Computed values

transition-state theory on HSE06-D3(BJ)//r2SCAN+rVV10 gives bis(cyclopentadienyl)dimethylhafnium adsorbed on amorphous HfO2 with 6.7 OH per nm² (1.19 nm² cell) (remark: not checked against measurements; one patch of a glass that a learned potential made) an Arrhenius activation energy for molecular desorption (250 °C) of 1.39 eV, a log10(k_des/s⁻¹) for molecular desorption at 150 °C of 1.2, a log10(k_des/s⁻¹) for molecular desorption at 250 °C of 4.4, a log10(k_des/s⁻¹) for molecular desorption at 350 °C of 6.5 and a log10(k_des/s⁻¹) for molecular desorption at 450 °C of 8.0.
scalar-relativistic r2SCAN predicts that an isolated system of one neutral magnesium atom and one neutral iridium atom (lowest electronic state identified) has an energy gap between the two lowest electronic configurations found at 0.3 Å of 0.69 eV, an energy gap between the two lowest electronic configurations found at 0.35 Å of 0.72 eV, an energy gap between the two lowest electronic configurations found at 0.4 Å of 0.26 eV, an energy gap between the two lowest electronic configurations found at 0.6 Å of 0.41 eV, an energy gap between the two lowest electronic configurations found at 0.7 Å of 0.29 eV and an energy gap between the two lowest electronic configurations found at 0.8 Å of 0.06 eV.
HSE06 ΔSCF predicts that the mean line of the regular O atoms inside the amorphous Al2O3 in a stack of amorphous Al2O3 on bixbyite In2O3(001) (remark: one small model of the interface; includes this model's interface dipole) has a core-level O 1s binding-energy shift (relative to the mean line inside the bixbyite In2O3) of 1.03 eV.
r2SCAN+rVV10//rev-vdW-DF2 predicts that the reaction Ta(NH3)F3* → Ta(NH2)F3* + H* on N-terminated ε-TaN(10-11) (remark: this method puts whole depositions too far uphill) has a surface reaction energy ΔE, each adsorbate in its own cell of -1.65 eV.
HSE06+rVV10 on r2SCAN+rVV10 geometries gives one Ni atom on suspended single-layer 1H-WS2 with one O substituting for S on the upper side (adsorbed from above, 81-atom sheet supercell) an absolute HOMO level on the vacuum scale, atom side of -5.75 eV and an absolute LUMO level on the vacuum scale, atom side of -3.74 eV.
DFT-r2SCAN gives an O atom (bonded to 1 In, 1 Ga and 1 Zn at 1.85 to 2.09 Å) in amorphous InGaZnO4 of low density (5.53 g/cm³) (defect-free, quenched sample 2) (remark: such values missed their lab check; a learned potential made the glass) a ¹⁷O quadrupole coupling constant (C_Q) of 4.31 MHz and an EFG asymmetry parameter η of 0.65.
LAK predicts that O interstitial in a stack of amorphous Al2O3 between two TiN(001) electrodes (2.0 Å from the outermost atomic plane of the electrode at interface 2, 8.6×10¹³ cm⁻²) (remark: one site in one model; includes a wider rearrangement of the stack; not checked against measurements) has a defect formation energy at the electrode Fermi level, referenced to O2 molecules of -4.68 eV.
RPBE predicts that 3-atom Au nucleus on a Co(0001) substrate (best structure from the search, no reaction with the substrate) (remark: the same calculation in r2SCAN+rVV10 missed its lab check) has an energy gain per atom on clustering of isolated adatoms (positive if clustering is favorable) of 0.03 eV, a single-atom removal energy, referenced to an isolated adatom on the surface of 0.09 eV, an energy per atom relative to the bulk metal of -0.16 eV and a mean adsorption energy per atom relative to free atoms (positive = exothermic) of 2.62 eV.
DFT (LDA) gives O-deficient monoclinic HfO2 (P21/c) with 1.56% of O sites vacant and uncompensated (sharing the in-plane lattice of the polar phase's (001) film at +2% biaxial strain, in the orientation where its own energy is lowest, Hf32O63 computational cell) (remark: not checked against measurements) a relative energy with respect to the ferroelectric Pca2_1 film of -75.6 meV per formula unit.
rev-vdW-DF2 predicts that BCl/Cu(111) (remark: this method missed its lab check) has a formation energy referenced to gas-phase BH3, HCl and H2 of -1.28 eV.
r2SCAN+rVV10 predicts that MoOF4 adsorbed on a full inhibitor layer of bis(dimethylamino)dimethylsilane (bound by SiMe2(NMe2)2 → SiC4H12N* + C2H6N*; 1.1 per nm²), less one molecule per cell, on bare TiN(100) (1.78 nm² cell) (remark: not checked against measurements; its electronic state is in doubt) has a non-dissociative adsorption energy (negative if bound) of -5.46 eV.
DFT-r2SCAN predicts that an In atom (neighbours O at 2.06, 2.13, 2.14, 2.19 and 2.20 Å; nearest metal Zn at 2.92 Å; 3.22 Å from the defect) at an O vacancy (charge +1; the missing O was bonded to 1 In and 3 Zn; nearest metals Zn at 1.7 Å, In at 1.8 Å, Zn at 2.2 Å, Zn at 2.7 Å and In at 3.2 Å) in amorphous indium zinc oxide with an atomic In:Zn ratio of 1:2 (remark: not checked against measurements; a learned potential made the glass; it may ionize in a larger cell; this method's Ga and In couplings were 30 to 70% too small in two measured radicals; the isotropic part lacks core polarization; this form is never the stable one in HSE06) has a Fermi contact term for ¹¹⁵In of 201 MHz, a principal hyperfine parameter Aii of ¹¹⁵In (smallest in magnitude) of 196 MHz, an A_mid(¹¹⁵In) (hyperfine principal value of intermediate magnitude) of 197 MHz and a principal ¹¹⁵In hyperfine coupling constant of greatest magnitude of 208 MHz.
r2SCAN+rVV10 gives a shorted capacitor of tetragonal (P4mm) BaTiO3 (001) between Pt(001) electrodes (17 cation planes thick, ending in BaO, fcc Pt strained to fit the film, abrupt single-domain model, planes counted from the interface that the polarization points away from) (remark: not checked against measurements) an electronic density of states D(EF) in cation layer 13 of 1.4e-06 per eV per cation, an electronic density of states D(EF) in cation layer 14 of 0.00038 per eV per cation, an electronic density of states D(EF) in cation layer 15 of 0.00013 per eV per cation, an electronic density of states D(EF) in cation layer 16 of 0.0064 per eV per cation and an electronic density of states D(EF) in cation layer 17 of 0.018 per eV per cation.
PW6B95-D3(BJ)//ωB97X-D3(BJ) gives the product complex of the gas-phase ligand exchange AlCl3 + AlI3 → AlCl2I + AlClI2 (singlet) (remark: not checked against measurements) an enthalpy change from the free reactants at 298 K of -123.7 kJ mol⁻¹.
DFT-r2SCAN predicts that a N substitutional adjacent to O at an interstitial site (N_Ge–O_i) in diamond-cubic Ge (at the measured lattice, charge +1, atom: O with 2 Ge at 1.76 to 1.82 Å, part of the defect) has a ground-state partial charge on oxygen from Bader analysis of -1.21 e.
PBEsol on rescaled r2SCAN geometries gives an extra O atom in amorphous Ru37Ta37N26 (mean over cells, without zero-point energy) (remark: not checked against measurements; an unconverged hop may be higher; for H in metallic glasses such barriers are mostly above the measured ones; a learned potential made the glass) a per-atom permeation barrier with respect to gaseous triplet O2 of -0.93 eV and a diffusion energy barrier of 2.38 eV.